* CaFe2Al3 in P4/mmm, [110], [001] shear strain component = +1.12%: rev-vdW-DF2 magnetic moment 0.17 μB/atom
* TiV2S3Se3 in P3m1: LDA magnetic moment 0.13 μB/atom
* FeCu2Pt in P4/mmm: r2SCAN magnetic moment 0.90 μB/atom
* CrPd2 in Fmmm: PBEsol magnetic moment 0.00 μB/atom
* RuOF in P3m1: r2SCAN magnetic moment 0.33 μB/atom
* MnCuPtAu in Pmmm: r2SCAN magnetic moment 0.00 μB/atom
* MnCo2Al4 in R-3m: LDA+SOC (remark: not the ground state) magnetic moment 0.42 μB/atom
* Pt3Ni2In in P4/mmm: PBEsol+SOC magnetic moment 0.22 μB/atom
* PrCoSi in P4/nmm: HSE06 magnetic moment 0.80 μB/atom
* BaSr2NiSi2O8 in P-3m1: CAM-B3LYP magnetic moment 0.14 μB/atom
* Ba2RuZnO6 in Fm-3m, -1% axial strain in the [111] direction: LDA (remark: not the ground state) magnetic moment 0.18 μB/atom
* TiBiSe2 in P-6m2: AM05+SOC magnetic moment 0.12 μB/atom
* CdI2-type VI2, +3% axial strain in the [1-100] direction: HSE06+D3 magnetic moment 1.00 μB/atom
* MnIrCoGe in F-43m, pressurized to 3 GPa: WC magnetic moment 1.25 μB/atom
* O in P42/mnm, pressurized to 4.5 GPa: r2SCAN+D3(BJ) magnetic moment 1.00 μB/atom
* CuCl3 in C2/m: HSE06+D3(BJ) magnetic moment 0.00 μB/atom
* Ba2CuSeO6 in Fm-3m: GAM magnetic moment 0.10 μB/atom
* ReRhCoSi in F-43m: LDA magnetic moment 0.30 μB/atom
* Nb2CrMn in Fm-3m, fixed Nb2CrRu cell: LDA magnetic moment 0.00 μB/atom
* Ni4Ag4Ge in I4/mmm: BLYP magnetic moment 0.09 μB/atom
* FeRh3Al2 in P4/mmm, +1.5% axial strain in the [100] direction: HSE06 magnetic moment 0.76 μB/atom
* Na2AuCoO4 in Cm, (100) plane strained biaxially by +1.5%: WC magnetic moment 0.00 μB/atom
* rutile CrO2 in P42/mnm: OFR2 (remark: not the ground state) magnetic moment 0.00 μB/atom [measured: saturation moment per atom = 0.67 μB (rutile, magnetization)]
* TiCrNiAl in F-43m: OFR2 magnetic moment 1.23 μB/atom
* Y2TiInN in P4/mmm, on the lattice of Y2HfInN: rev-vdW-DF2 magnetic moment 0.21 μB/atom
* CoCuPd8 in Cmmm, pressurized to 3 GPa: vdW-DF magnetic moment 0.39 μB/atom
* Cr2InGaO6 in Pm: PBEsol+SOC magnetic moment 0.60 μB/atom
* Mn2FeIn in P4/mmm: BEEF-vdW (remark: doubtful: it relaxed to a cell whose proportions differ from the given one's by over 8%) magnetic moment 2.26 μB/atom
* CoPdAg2In in P3m1, +0.8% biaxial strain in the (0001) plane: r2SCAN+rVV10 magnetic moment 0.42 μB/atom
* CrAu3 in Pm-3m, fixed CrIr3 cell: r2SCAN magnetic moment 1.15 μB/atom
* ZnCo3N in Pm-3m: PBEsol magnetic moment 0.46 μB/atom
* Ru3PtNi2 in P3m1: BEEF-vdW magnetic moment 0.20 μB/atom